SrPbF₄ in P4/mmm by r²SCAN => mean Bader charge (Sr) 1.73 e, mean Bader charge (Pb) 1.62 e, mean Bader charge (F) -0.84 e
La₃Ge₄ in Immm by r²SCAN => mean Bader charge (La) 1.33 e, mean Bader charge (Ge) -1.00 e
RbPbInTe3 in Cmcm by r2SCAN+rVV10 => mean Bader charge (Rb) 0.80 e, mean Bader charge (Pb) 0.78 e, mean Bader charge (In) 0.75 e, mean Bader charge (Te) -0.78 e
CoPd2Te2 in Ibam by r²SCAN => mean Bader charge (Co) 0.06 e, mean Bader charge (Pd) -0.13 e, mean Bader charge (Te) 0.10 e
Bi₂FeAlO₆ in R3 by r2SCAN+U => mean Bader charge (Bi) 1.95 e, mean Bader charge (Fe) 1.92 e, mean Bader charge (Al) 2.59 e, mean Bader charge (O) -1.40 e
Ba₄Pd₃Ge in Pmm2 by r²SCAN => mean Bader charge (Ba) 1.14 e, mean Bader charge (Pd) -1.15 e, mean Bader charge (Ge) -1.12 e
SrAg2MgF6 in P21/c by r²SCAN => mean Bader charge (Ag) 0.76 e, mean Bader charge (Sr) 1.70 e, mean Bader charge (Mg) 1.79 e, mean Bader charge (F) -0.84 e
G-phase Ta₆Co₁₆Ge₇ by r²SCAN => mean Bader charge (Ta) 1.17 e, mean Bader charge (Co) -0.34 e, mean Bader charge (Ge) -0.22 e
KNa5Te3 in Cmcm by r2SCAN+rVV10 => mean Bader charge (K) 0.82 e, mean Bader charge (Na) 0.82 e, mean Bader charge (Te) -1.63 e
C₁₀H₁₀Br₂Cl₄N₂O₂U in C2/m by r2SCAN+rVV10 => mean Bader charge (N) -1.36 e, mean Bader charge (H) 0.23 e, mean Bader charge (U) 2.87 e, mean Bader charge (C) 0.20 e, mean Bader charge (O) -0.93 e, mean Bader charge (Br) 0.04 e
Ti₆Ir₅Cu in Immm by r²SCAN => mean Bader charge (Ti) 1.50 e, mean Bader charge (Ir) -1.69 e, mean Bader charge (Cu) -0.57 e
CaLa2Cr2Ti2O12 in C2 by r2SCAN+U => mean Bader charge (Ca) 1.61 e, mean Bader charge (La) 2.18 e, mean Bader charge (Cr) 2.10 e, mean Bader charge (Ti) 2.37 e, mean Bader charge (O) -1.24 e
AgPt₂Se₄ in P2/m by r²SCAN => mean Bader charge (Ag) 0.33 e, mean Bader charge (Pt) 0.16 e, mean Bader charge (Se) -0.16 e
C₅H₁₁CoNO₇S in P2₁ by r2SCAN+rVV10 => mean Bader charge (N) -1.13 e, mean Bader charge (H) 0.42 e, mean Bader charge (Co) 1.42 e, mean Bader charge (C) 0.79 e, mean Bader charge (O) -1.26 e, mean Bader charge (S) -0.02 e
Sr₅V₃O₁₂Br in P6₃/m by r²SCAN => mean Bader charge (Sr) 1.66 e, mean Bader charge (V) 2.23 e, mean Bader charge (O) -1.18 e, mean Bader charge (Br) -0.80 e
CaAg₂In₂ in C2/m by r²SCAN => mean Bader charge (Ca) 1.43 e, mean Bader charge (Ag) -0.66 e, mean Bader charge (In) -0.06 e